First-principles data

the reaction MoI2* + H* → MoI* + HI* on Mo(111) was studied in harmonic transition-state theory on RPBE//rev-vdW-DF2 (remark: a much lower path may exist; no saddle was found on the path), where its lg(k_f/s⁻¹) at 200 °C, site-normalised, unit coverages equals -13.2, its lg(k_f/s⁻¹) at 300 °C, site-normalised, unit coverages equals -8.0, its lg(k_f/s⁻¹) at 400 °C, site-normalised, unit coverages equals -4.3 and its log10 of the reverse reaction rate per site in s⁻¹ at unit coverages and 300 °C equals 12.5. the reaction CH2CO* → CH2C* + O* on Ru(10-15) was studied in harmonic transition-state theory on RPBE//rev-vdW-DF2, where its log10 k_fwd (s⁻¹) at 200 °C equals 8.8, its log10 k_fwd (s⁻¹) at 300 °C equals 9.5, its log10 k_fwd (s⁻¹) at 400 °C equals 10.1, its log10 of the reverse reaction rate per site in s⁻¹ at unit coverages and 300 °C equals -1.4 and its common logarithm of the reaction probability per molecule striking the surface from the gas at 300 °C equals 0.0. Within harmonic transition-state theory on r²SCAN+rVV10//rev-vdW-DF2, the elementary step CCHCH₂CHCCH₂CH₂CO* + * → CCHCH₂CHCCHCH₂CO* + H* on Ir(111) (remark: the same calculation in rev-vdW-DF2 missed its lab check on barriers) is found to have a log10 k_fwd (s⁻¹) at 200 °C of 4.1, a log10 k_fwd (s⁻¹) at 300 °C of 5.7, a log10 k_fwd (s⁻¹) at 400 °C of 6.8 and a log10 of the reverse reaction rate per site in s⁻¹ at unit coverages and 300 °C of 3.0. the elementary step Rh(C₂H₄)₂* + * → Rh(C₂H₄)* + C₂H₄* on Rh(111) was studied in harmonic transition-state theory on rev-vdW-DF2 (remark: this method missed its lab check on barriers), where its log10 k_fwd (s⁻¹) at 200 °C equals 11.3, its log10 k_fwd (s⁻¹) at 300 °C equals 11.4, its log10 k_fwd (s⁻¹) at 400 °C equals 11.5 and its log10 of the reverse reaction rate per site in s⁻¹ at unit coverages and 300 °C equals 10.2. Within harmonic transition-state theory on optB88-vdW//rev-vdW-DF2, the surface reaction SiHN(CH₃)₂_ads → SiN(CH₃)₂_ads + H_ads on NiSi(111), Ni/Si termination (remark: the same calculation in rev-vdW-DF2 missed its lab check on barriers) is found to have a log10 k_fwd (s⁻¹) at 200 °C of 5.7, a log10 k_fwd (s⁻¹) at 300 °C of 7.0, a log10 k_fwd (s⁻¹) at 400 °C of 8.0 and a log10 of the reverse reaction rate per site in s⁻¹ at unit coverages and 300 °C of 4.7. Within harmonic transition-state theory on optB88-vdW//rev-vdW-DF2, the reaction CHCHCH* → CHCHC* + H* on Si-terminated tetragonal WSi2(112) (remark: the same calculation in rev-vdW-DF2 missed its lab check on barriers) is found to have a log10 k_fwd (s⁻¹) at 200 °C of 5.4, a log10 k_fwd (s⁻¹) at 300 °C of 6.8, a log10 k_fwd (s⁻¹) at 400 °C of 7.7 and a log10 of the reverse reaction rate per site in s⁻¹ at unit coverages and 300 °C of 1.2. Within harmonic transition-state theory on RPBE//rev-vdW-DF2, OH_ads → H_ads + O_ads on the (111) surface of copper is found to have a log10 k_fwd (s⁻¹) at 200 °C of -2.4, a log10 k_fwd (s⁻¹) at 300 °C of 0.3, a log10 k_fwd (s⁻¹) at 400 °C of 2.2 and a log10 of the reverse reaction rate per site in s⁻¹ at unit coverages and 300 °C of 4.9. Within harmonic transition-state theory on r²SCAN+rVV10//rev-vdW-DF2, *SiF₃I → *SiF₃ + *I on t-MoSi₂(112) (tetragonal phase, Si-terminated) (remark: the same calculation in rev-vdW-DF2 missed its lab check on barriers) is found to have a log10 k_fwd (s⁻¹) at 200 °C of 8.3, a log10 k_fwd (s⁻¹) at 300 °C of 9.0, a log10 k_fwd (s⁻¹) at 400 °C of 9.5, a log10 of the reverse reaction rate per site in s⁻¹ at unit coverages and 300 °C of -4.2 and a common logarithm of the reaction probability per molecule striking the surface from the gas at 300 °C of -4.1. Within harmonic transition-state theory on r²SCAN+rVV10//rev-vdW-DF2, the reaction Al(CH3)2ClI* → Al(CH3)ClI* + CH3* on Al-terminated γ-TiAl(110) (remark: the same calculation in rev-vdW-DF2 missed its lab check on barriers; the slab's lower magnetic state isn't used) is found to have a log10 k_fwd (s⁻¹) at 200 °C of -0.2, a log10 k_fwd (s⁻¹) at 300 °C of 2.0, a log10 k_fwd (s⁻¹) at 400 °C of 3.6 and a log10 of the reverse reaction rate per site in s⁻¹ at unit coverages and 300 °C of -0.7.